First-principles data

Crystal  Space group  Functional  Atomic volume [Å³ per atom]
Sc2SiAs  Cmcm  r2SCAN  19